First-principles data

Calculations on ordered Ga0.5Al0.5P0.25As0.75 [Fmm2, no. 42] (-0.75% biaxial strain in the (001) plane) with OFR2 yield a calculated VBM–CBM gap of 1.4 eV.
With GGA-PBEsol, we obtain for tribarium tungstate [R-3, no. 148] a formation energy per atom of -2.7 eV per atom.
With GGA-PBEsol, we obtain for HfTaAu [P4/nmm, no. 129] (remark: without LO-TO splitting) a highest optical phonon frequency at Γ of 175 cm⁻¹.
With HSEsol, we obtain for CuAl4 [P-6m2, no. 187] a calculated VBM–CBM gap of 0.0 eV.
With HSE06 hybrid DFT, we obtain for Mg2NaInSe4 [Cm, no. 8] (on the lattice of Mg2AgInSe4) a calculated minimum direct band gap of 2.077 eV.
Calculations on ordered MgSn0.5Ge0.5AsP [C2, no. 5] with GGA-PBEsol yield a formation energy per atom of -0.3 eV per atom.
Calculations on SrMg2InZn [I4mm, no. 107] with DFT-LDA yield a mean atomic volume of 24 A^3/atom.
Calculations on CuCdGaTe3 [Cm, no. 8] with r2SCAN meta-GGA yield a mean atomic volume of 30 A^3/atom.
With GGA-PBEsol, we obtain for ordered ScAl0.5Ga0.5WO6 [P-3, no. 147] a calculated VBM–CBM gap of 2.3 eV.
With HISS, we obtain for ordered Sr0.2Ca0.8O [C2/m, no. 12] (-0.8% biaxial strain in the (001) plane) a calculated minimum direct band gap of 6.310 eV.
Calculations on IrNiCu2 [Pmm2, no. 25] with PET-OMat-S (machine-learned potential) yield a bulk modulus B of 190 GPa.
With AM05, we obtain for AuNiSb2 [P-3m1, no. 164] a mean atomic volume of 20 A^3/atom.
With AM05, we obtain for CsAgSiC [Ama2, no. 40] (remark: doubtful: it relaxed to a cell whose proportions differ from the given one's by over 8%) a mean atomic volume of 39 A^3/atom.
Calculations on Sc2Co3Ga [R-3m] (+0.5% uniaxial strain along [1-100]) with HSE06 hybrid DFT (remark: without LO-TO splitting) yield a highest optical phonon frequency at Γ of 364 cm⁻¹.
With GGA-PBEsol, we obtain for Rb2AgAuTe2 [P-6m2, no. 187] a second-order elastic constant C44 of 11.37 GPa, a Poisson's ratio (Voigt–Reuss–Hill average) of 0.281, a longitudinal wave velocity of the polycrystalline aggregate of 2.846 km/s, a polycrystalline transverse sound velocity of 1.572 km/s and a θD from the mean sound velocity of 162.4 K.
With r2SCAN meta-GGA, we obtain for ordered K0.5Li0.5MgBi [P4mm, no. 99] a formation energy per atom of -0.5 eV per atom.